Computed values

| Compound | Symmetry | Functional | Result |
|---|---|---|---|
| hexagonal GdCd$_{3}$ | P6$_{3}$/mmc | r2SCAN meta-GGA | unscreened plasma energy of free electrons 3.97 eV; lowest plasmon 10.54 eV; plasmonic quality −ε1/ε2 at 633 nm 0.34; sunlight absorbed by an opaque piece 35 %; daylight through a 10 nm film 29 %; width of hyperbolic range 0.00 eV |
| orthorhombic Yb$_{2}$Tl | Pnma | r2SCAN meta-GGA | unscreened plasma energy of free electrons 1.58 eV; least unscreened plasma energy over polarisations 1.32 eV; lowest plasmon 11.08 eV; plasmonic quality −ε1/ε2 at 633 nm 0.14; sunlight absorbed by an opaque piece 44 %; daylight through a 10 nm film 26 % |
| hexagonal Ti$_{4}$C$_{2}$SbSe | P$\bar{6}$m2 | r2SCAN meta-GGA | unscreened plasma energy of free electrons 3.83 eV; least unscreened plasma energy over polarisations 2.68 eV; lowest plasmon 20.20 eV; plasmonic quality −ε1/ε2 at 633 nm 0.15; sunlight absorbed by an opaque piece 44 %; daylight through a 10 nm film 33 % |
| orthorhombic Yb$_{2}$PtGe$_{6}$ | Amm2 | r2SCAN meta-GGA | unscreened plasma energy of free electrons 3.70 eV; least unscreened plasma energy over polarisations 2.07 eV; lowest plasmon 15.56 eV; plasmonic quality −ε1/ε2 at 633 nm 0.26; sunlight absorbed by an opaque piece 38 %; daylight through a 10 nm film 28 % |
| monoclinic Sr$_{2}$InAl$_{3}$ | Cm | r2SCAN meta-GGA | unscreened plasma energy of free electrons 2.48 eV; least unscreened plasma energy over polarisations 1.94 eV; lowest plasmon 11.67 eV; sunlight absorbed by an opaque piece 43 %; daylight through a 10 nm film 14 %; width of hyperbolic range 0.00 eV |
| tetragonal SrLa$_{2}$SnC | P4/mmm | r2SCAN meta-GGA | unscreened plasma energy of free electrons 1.52 eV; least unscreened plasma energy over polarisations 1.38 eV; lowest plasmon 6.91 eV; sunlight absorbed by an opaque piece 57 %; daylight through a 10 nm film 33 %; width of hyperbolic range 0.00 eV |
| cubic NbWCr$_{4}$ | F$\bar{4}$3m | r2SCAN meta-GGA | unscreened plasma energy of free electrons 3.69 eV; lowest plasmon 10.55 eV; sunlight absorbed by an opaque piece 38 %; daylight through a 10 nm film 9 %; mean interband ε2 from 800 to 2500 nm 42 |
| Y3MgCu2 | P4/mmm | r2SCAN meta-GGA | unscreened plasma energy of free electrons 3.90 eV; least unscreened plasma energy over polarisations 3.19 eV; lowest plasmon 11.99 eV; plasmonic quality −ε1/ε2 at 633 nm 0.42; sunlight absorbed by an opaque piece 40 %; daylight through a 10 nm film 37 % |
| orthorhombic Ba$_{3}$Pb$_{5}$ | Cmcm | r2SCAN meta-GGA | unscreened plasma energy of free electrons 2.15 eV; least unscreened plasma energy over polarisations 1.91 eV; lowest plasmon 10.02 eV; sunlight absorbed by an opaque piece 47 %; daylight through a 10 nm film 22 %; width of hyperbolic range 0.00 eV |
| tetragonal Ta$_{4}$NiB | P4/mcc | r2SCAN meta-GGA | unscreened plasma energy of free electrons 2.73 eV; least unscreened plasma energy over polarisations 2.42 eV; lowest plasmon 20.87 eV; plasmonic quality −ε1/ε2 at 633 nm 0.05; sunlight absorbed by an opaque piece 39 %; daylight through a 10 nm film 21 % |
| YFe2GeSi | I4mm | r2SCAN meta-GGA | unscreened plasma energy of free electrons 3.85 eV; least unscreened plasma energy over polarisations 3.51 eV; lowest plasmon 16.46 eV; plasmonic quality −ε1/ε2 at 633 nm 0.01; sunlight absorbed by an opaque piece 48 %; daylight through a 10 nm film 32 % |
| Ca2IrCu | Amm2 | r2SCAN meta-GGA | unscreened plasma energy of free electrons 2.18 eV; least unscreened plasma energy over polarisations 1.81 eV; lowest plasmon 6.63 eV; plasmonic quality −ε1/ε2 at 633 nm 0.14; sunlight absorbed by an opaque piece 49 %; daylight through a 10 nm film 34 % |
| hexagonal Y$_{2}$MnAl$_{3}$ | P6$_{3}$/mmc | r2SCAN meta-GGA | unscreened plasma energy of free electrons 3.11 eV; least unscreened plasma energy over polarisations 2.82 eV; lowest plasmon 14.43 eV; plasmonic quality −ε1/ε2 at 633 nm 0.01; sunlight absorbed by an opaque piece 43 %; daylight through a 10 nm film 23 % |
| tetragonal ZrTi$_{2}$PdN | P4/mmm | r2SCAN meta-GGA | unscreened plasma energy of free electrons 3.42 eV; least unscreened plasma energy over polarisations 3.37 eV; lowest plasmon 13.51 eV; sunlight absorbed by an opaque piece 46 %; daylight through a 10 nm film 25 %; width of hyperbolic range 0.00 eV |
| tetragonal KNi$_{2}$S$_{2}$ | I4/mmm | r2SCAN meta-GGA | unscreened plasma energy of free electrons 2.28 eV; least unscreened plasma energy over polarisations 1.71 eV; lowest plasmon 2.97 eV; width of clear window above plasmon 0.00 eV; sunlight absorbed by an opaque piece 72 %; daylight through a 10 nm film 54 % |
| orthorhombic MgPd$_{5}$Au$_{6}$ | Cmmm | r2SCAN meta-GGA | unscreened plasma energy of free electrons 5.64 eV; least unscreened plasma energy over polarisations 4.94 eV; plasmonic quality −ε1/ε2 at 633 nm 0.47; sunlight absorbed by an opaque piece 35 %; daylight through a 10 nm film 30 %; width of hyperbolic range 0.00 eV |
| cubic ZrGe | Fm$\bar{3}$m | r2SCAN meta-GGA | unscreened plasma energy of free electrons 2.71 eV; lowest plasmon 7.27 eV; sunlight absorbed by an opaque piece 47 %; daylight through a 10 nm film 25 %; mean interband ε2 from 800 to 2500 nm 30 |
| hexagonal TiZn$_{15}$ | P$\bar{6}$m2 | r2SCAN meta-GGA | unscreened plasma energy of free electrons 4.80 eV; least unscreened plasma energy over polarisations 3.80 eV; lowest plasmon 13.70 eV; plasmonic quality −ε1/ε2 at 633 nm 0.49; sunlight absorbed by an opaque piece 25 %; daylight through a 10 nm film 10 % |
| Y2NiRh4B4 | Fmmm | r2SCAN meta-GGA | unscreened plasma energy of free electrons 3.26 eV; least unscreened plasma energy over polarisations 2.73 eV; lowest plasmon 13.76 eV; plasmonic quality −ε1/ε2 at 633 nm 0.01; sunlight absorbed by an opaque piece 47 %; daylight through a 10 nm film 27 % |
| tetragonal Ca$_{2}$MgPt$_{4}$Sb$_{3}$ | P$\bar{4}$m2 | r2SCAN meta-GGA | unscreened plasma energy of free electrons 4.45 eV; least unscreened plasma energy over polarisations 4.37 eV; lowest plasmon 13.74 eV; plasmonic quality −ε1/ε2 at 633 nm 0.32; sunlight absorbed by an opaque piece 44 %; daylight through a 10 nm film 43 % |
| tetragonal La$_{2}$RhPd$_{3}$Sn$_{4}$ | P$\bar{4}$m2 | r2SCAN meta-GGA | unscreened plasma energy of free electrons 4.13 eV; least unscreened plasma energy over polarisations 2.95 eV; lowest plasmon 12.39 eV; plasmonic quality −ε1/ε2 at 633 nm 0.34; sunlight absorbed by an opaque piece 42 %; daylight through a 10 nm film 39 % |
| monoclinic YAu$_{3}$Ga$_{2}$ | C2/m | r2SCAN meta-GGA | unscreened plasma energy of free electrons 4.33 eV; least unscreened plasma energy over polarisations 3.28 eV; lowest plasmon 12.98 eV; plasmonic quality −ε1/ε2 at 633 nm 0.44; sunlight absorbed by an opaque piece 34 %; daylight through a 10 nm film 22 % |
| hexagonal YIr$_{3}$B$_{2}$ | P6/mmm | r2SCAN meta-GGA | unscreened plasma energy of free electrons 4.40 eV; least unscreened plasma energy over polarisations 3.33 eV; lowest plasmon 10.52 eV; sunlight absorbed by an opaque piece 44 %; daylight through a 10 nm film 22 %; width of hyperbolic range 0.00 eV |
| tetragonal HfMn$_{2}$Ge$_{2}$ | I4/mmm | r2SCAN meta-GGA | unscreened plasma energy of free electrons 4.21 eV; least unscreened plasma energy over polarisations 3.82 eV; lowest plasmon 17.96 eV; sunlight absorbed by an opaque piece 46 %; daylight through a 10 nm film 26 %; width of hyperbolic range 0.00 eV |